DFT results

Within LAK on r2SCAN geometries, an O atom (bonded to 2 Ga and 1 Zn; 2.96 Å from the defect) at interstitial H (charge -1; as H on metal; nearest metals Zn at 1.6 Å, In at 1.8 Å, In at 3.4 Å, In at 3.4 Å and Zn at 3.4 Å) in InGaZnO4 (amorphous, quench rate = 3 K/ps) (remark: such values missed their lab check; a learned potential made the glass; usually not the lowest form at this charge; includes a lasting rearrangement of the glass) is found to have a C_Q (e²qQ/h) of ¹⁷O of -3.37 MHz.